Calculated properties

At the r²SCAN+rVV10 level, PuBaBr$_{6}$ (#148) shows a formation energy of -1.90 eV/atom.